Q: What does r2SCAN+rVV10 give for the reaction Si-C + H2O → Si-OH + H-C of one molecule with one Si-C bond in H-free amorphous silicon oxycarbide with 9 at.% C (Si42C10O64 model) (at one 1.89 Å bond picked as typical, with the attacked Si bonded to 2 O and 2 C, and the leaving C to 4 Si at angles of 84°, 103° and 112° to the bond, in the product) (remark: the glass is a bond-switching model)?
A: The QTAIM charge of the attacked Si center is 3.10 e, the q_Bader(leaving C) is -2.02 e, the net atomic charge of the molecule's O from Bader analysis is -1.51 e and the Bader charge q(H) of the transferred atom is 0.07 e.

Q: What does PBEsol ΔSCF on r2SCAN+rVV10 geometries give for a Zr atom (bonded to 4 Cl, and to 2 O of the surface) of intact adsorbed ZrCl4 on bare amorphous InGaZnO4 (coverage 0.86 per nm²) (remark: not checked against measurements; one small patch, and a learned potential made the glass; less sure for a transition metal in a compound)?
A: The Zr 3d5/2 XPS peak shift in binding energy, referenced to Zr with 4 bonded Cl neighbours in ZrCl4 vapour is -1.09 eV.

Task: estimate the HSE06 on r2SCAN geometries result for the non-dissociated screw dislocation in cubic Si in No. 227 (Burgers vector 1/2⟨110⟩, line along ⟨110⟩, core structure: shuffle set, in the middle of a six-membered ring, dipole array with cores 19 Å apart) (remark: not checked against measurements).
Answer: E/L (core + elastic) 1.100 eV/Å

Q: What does B2GP-PLYP-D3(BJ)//ωB97X-D3(BJ) give for the gas-phase dissociative electron attachment e⁻ + CuCp(OH) → Cu(OH)⁻ + Cp (remark: not checked against measurements; the double hybrid and the other functionals disagree)?
A: The Eth (thermochemical, 0 K) is 0.47 eV.

Task: estimate the optB88-vdW//rev-vdW-DF2 result for AlH3(N(CH3)3) adsorbed on Al/Ni-terminated NiAl(110) precovered with 2.4 acac per nm² (1.64 nm² cell, acac: acetylacetonate) (remark: the same calculation in rev-vdW-DF2 missed its lab check on clean surfaces).
Answer: energy of adsorption (negative = exothermic) -1.78 eV

Task: estimate the PBEsol ΔSCF on r2SCAN+rVV10 geometries result for a Sn atom (in C8H25N4Sn; bonded to 4 N, and to 2 O of the surface) of reacted Sn(NMe2)4 (turned into C8H25N4Sn (with H from the slab, on Hf and O)) on OH-terminated m-HfO2(-111) (terminal OH: 2.3 nm⁻², bridging OH: 2.3 nm⁻²) (coverage 0.76 × 10¹⁴ cm⁻²) (remark: not checked against measurements; other products may be lower).
Answer: core-level Sn 3d5/2 binding-energy shift (relative to Sn bonded to 4 N in gaseous Sn(NMe2)4) 0.32 eV

Task: estimate the HSE06 at r2SCAN's lattice result for Mg on Si's site next to interstitial H in 4H-SiC in P63mc (4H polytype, charge -1, Cs symmetry, local vibrational mode: the 3rd highest of 3, a bend or wag of H across its bond to C, in a phonon gap) (remark: its lab check passed, but had no case like this).
Answer: ω_harm 704 cm-1

Task: estimate the r2SCAN result for H at an interstitial site complexed with O at an interstitial site in β-Si3N4 in No. 176 (net magnetization 0 μB (q = +1), 1 μB (q = 0)) (remark: one charge is never the lowest (negative U); such energies were too low in their lab check).
Answer: vertical optical emission energy, conduction band to defect, charge +1 before capture 0.78 eV and optical ionization energy (vertical) for hole detrapping from charge +1 4.20 eV

Task: estimate the RPBE result for Co4/Pt(111) (non-reacted adsorption configuration) (remark: the same calculation in r2SCAN+rVV10 missed its lab check).
Answer: energy of the heaped or upright form less the flat-lying form 0.60 eV

Task: estimate the r2SCAN-D4/SMD//B3LYP-D4 result for the aqueous cleavage of the Ga-P bond of GaCl2(H2O)-PH2 (a cluster model of GaP) by water (3 further explicit waters, in pure water, hydrolysis) (remark: this method missed its lab check; the change with temperature is unreliable; the metal has fewer neighbors than in many solids, so may react far more easily than its film; the metal may hold too few waters; ωB97M-V's barriers on metals are below measured ones).
Answer: log10 of the per-bond transition state theory rate in s⁻¹ at 80 °C in pure H2O 5.9 and log10 of the per-bond transition state theory rate in s⁻¹ at 160 °C in pure H2O 6.0

Q: What does ωB97M-V//ωB97X-D3(BJ) give for gaseous RhOCl2⁺ (triplet, cation of: dichlorooxorhodium) (remark: a ground state's spin is unsure)?
A: The relative electronic energy of the singlet (triplet = 0) is 0.03 eV.

Q: What does ωB97M-V//PBE0-D3(BJ) give for the gas-phase reaction GeH3(NMe2) → GeH4 + MeN=CH2 (remark: not checked against measurements)?
A: The HTS − H_reactants at 298 K, single step is 322.8 kJ mol⁻¹, the ΔG‡ (298 K, 1 bar), one step is 324 kJ mol⁻¹, the ΔG‡ (500 K, 1 bar), one step is 325 kJ mol⁻¹ and the ΔG‡ (700 K, 1 bar), one step is 325 kJ mol⁻¹.

Q: What does r2SCAN give for a Mo vacancy defect in tetragonal Mo5Si3 in No. 140 (remark: this method missed its lab check on diffusion in compounds)?
A: The migration barrier along c is 2.11 eV and the activation energy for diffusion along c (formation + migration), stoichiometric crystal at 300 °C is 3.24 eV.

Task: estimate the LDA on r2SCAN geometries result for shear displacement of 1/2[1-10] across the (111) slip plane in cubic GaP in No. 216 (shuffle plane, 3% compression along the slip-plane normal, work done against that constant stress included) (remark: not checked against measurements).
Answer: γus (normal and lateral relaxation) 1260 mJ/m²

Task: estimate the ωB97M-V//ωB97X-D3(BJ) result for gaseous TiF2(OH) (name: difluoro(hydroxo)titanium).
Answer: change in cation energy upon geometry optimization from the neutral structure -0.40 eV and energy of the optimised anion relative to the vertically formed anion -0.14 eV

Q: What does r2SCAN+rVV10 give for one Li atom on free-standing pristine monolayer InSe (where it lands)?
A: The Bader effective charge of Li, positive for electron loss is 0.91 e and the shortest Li–Se interatomic distance is 2.58 Å.

Q: What does B3LYP-D4/C-PCM give for the third transition state in the aqueous cleavage of the In-O bond of [In(OH)3-OSi(OH)3]⁻ (a cluster model of a silicate of In) by HF2⁻ (3 further explicit waters, etchant at 1 mol/L, a path on which the metal first binds the new group; at this point: 2 H transfers) (remark: continuum solvation is poor at so high a charge)?
A: The In-O bond distance (bond to the leaving group) is 2.338 Å and the magnitude of the imaginary wavenumber is 746 cm-1.

Q: What does LDA give for wz-AlN with Sc on 33.3% of all cation sites, ordered into alternate cation layers along c (Al32Sc16N48 supercell, zero stress, monodomain)?
A: The piezoelectric strain constant d33 is 19.7 pm/V, the piezoelectric strain constant d31 is -7.5 pm/V, the piezoelectric strain constant d15 is -3.5 pm/V and the d33,f piezo coefficient of a clamped thin film (c-axis direction) is 10.10 pm/V.

Q: What does HSE06 give for a C substitutional on In in hexagonal InN (remark: a further charge may be stable; this method missed its lab check)?
A: The highest thermodynamically stable charge state is 1 e and the minimum stable charge state is 0.00 e.

Task: estimate the detailed balance with unit sticking on rev-vdW-DF2 result for CH2NH* on Ir(111) (remark: this method missed its lab check on binding energies).
Answer: log10 k_des(200 °C) in s⁻¹ -1.3, log10 k_des(300 °C) in s⁻¹ 2.0 and log10 k_des(400 °C) in s⁻¹ 4.4

Task: estimate the ωB97M-V//ωB97X-D3(BJ) result for Br⁻ production by DEA to gas-phase CHClBrI with CHClI as the neutral fragment (remark: not checked against measurements).
Answer: Eth (thermochemical, 0 K) -0.78 eV

Task: estimate the ωB97M-V//ωB97X-D3(BJ) result for the gas-phase dissociation Zn(iBu)⁺ → Zn⁺ + iBu (remark: not checked against measurements).
Answer: dissociation energy at 0 K 3.20 eV

Task: estimate the ωB97M-V/SMD//B3LYP-D4 with 12 explicit outer waters and a learned potential's vibrations result for the aqueous conversion of [Zn(C6H4O2)(OH)(H2O)]⁻ (tetrahedral, singlet, ligand bound by 2 phenolic O) to [Zn(C6H4O2)(OH)(H2O)3]⁻ (octahedral, singlet, ligand bound by 2 phenolic O) (balanced by liquid water; ligand, in any protonation state: catecholate) (remark: not checked against measurements; unsure by about 10 kJ/mol).
Answer: standard Gibbs energy change (ΔG°, 25 °C) 14.0 kJ mol⁻¹

Q: What does r2SCAN give for a N substitutional on O in bixbyite In2O3 (q = +2, point group C1)?
A: The d(N–O) at the defect is 1.408 Å and the net μ_spin is 1 μB.

Task: estimate the r2SCAN + Kubo-Greenwood on PBEsol geometries result for randomly located palladium vacancy defects (V_Pd) in cubic PdAl in No. 198 (12% of Pd sites, equivalent to 6.2 per 100 total lattice sites, no thermal vibrations, isotropic average) (remark: not checked against measurements).
Answer: residual electrical resistivity 49.2 micro-ohm cm and concentration-normalised residual resistivity of the defects 7.9 μΩ cm per % of sites

Task: estimate the HSE06-D3(BJ)//r2SCAN+rVV10 result for the etch step (*Si)GeH3 + *Si-H → *Si + *Si + GeH4(g) (GeH4 leaving, with a neighbour's H; once the site has reacted with 2 H2) on H-covered Si0.5Ge0.5(100) surface (2×1, 1 H on each dimer atom) (initial coordination shell of the reacting Ge: 3 H at 1.53, 1.53 and 1.54 Å plus 1 Si at 2.39 Å, scissile bond 2.39 Å, supercell area 1.22 nm²) (remark: r2SCAN+rVV10 missed its lab check on barriers; one random arrangement of the alloy).
Answer: reaction barrier height 2.12 eV

Q: What does HSE06-D3(BJ)//r2SCAN+rVV10 give for the reaction O-H* + RuO4 → O-RuO3(OH)* at a full inhibitor layer of 1,2,4-triazole (bound by triazole + OH* → C2H2N3* + H2O; 3.4 per nm²) on amorphous SiO2 film surface with an areal OH density of 4.1/nm² (A = 1.45 nm² per cell) (remark: not checked against measurements; an unconfirmed saddle; its electronic state is in doubt; one patch of a glass that a learned potential made; the slab has a lower form)?
A: The ETS relative to the separated reactants is 1.56 eV, the activation energy Ea referenced to the adsorbed state is 2.07 eV and the transition-state destabilization by the inhibitor (positive if raised), inhibited minus uninhibited surface at their respective best sites is 0.76 eV.

Task: estimate the CCSD(T)//ωB97X-D3(BJ) result for the gas-phase dissociative ionization e⁻ + SiHF2Br → SiHF2 + Br⁺ + 2 e⁻ (remark: not checked against measurements).
Answer: Eth (thermochemical, 0 K) 15.89 eV

Q: What does ωB97M-V//ωB97X-D3(BJ) give for the gas-phase dissociative ionization e⁻ + CoCp(OH2) → Co(OH2) + Cp⁺ + 2 e⁻ (remark: not checked against measurements)?
A: The Eth (thermochemical, 0 K) is 11.56 eV.

Q: What does a collision-limit estimate on CCSD(T)//PBE0-D3(BJ) give for the gas-phase reaction WO2F2 → WO2F + F (remark: not checked against measurements)?
A: The maximum possible log10 k∞ at 200 °C, k∞ in s⁻¹ is -45.9, the maximum possible log10 k∞ at 300 °C, k∞ in s⁻¹ is -34.8 and the maximum possible log10 k∞ at 400 °C, k∞ in s⁻¹ is -27.0.

Task: estimate the scalar-relativistic PBE0 result for a neutral Rb atom interacting with a neutral Os atom in vacuum (most stable electronic state found, E = 0 for the dissociated atoms) (remark: not checked against measurements).
Answer: two-body interaction energy at 0.8 Å separation 594.7 eV, two-body interaction energy at 0.9 Å separation 366.3 eV and two-body interaction energy at 1 Å separation 228.5 eV

Q: What does ωB97M-V//PBE0-D3(BJ) give for the gas-phase reaction GaEt3 + NH3 → GaEt2(NH2) + C2H6 (remark: not checked against measurements; the barrier from the reactants' complex may be much higher)?
A: The one-step activation enthalpy at 298 K relative to the separated reactants is 68.3 kJ mol⁻¹, the activation Gibbs energy ΔG‡ at 298 K and 1 bar for a single step, with separated reactants as the zero of energy is 113 kJ mol⁻¹, the activation Gibbs energy ΔG‡ at 500 K and 1 bar for a single step, with separated reactants as the zero of energy is 143 kJ mol⁻¹ and the activation Gibbs energy ΔG‡ at 700 K and 1 bar for a single step, with separated reactants as the zero of energy is 172 kJ mol⁻¹.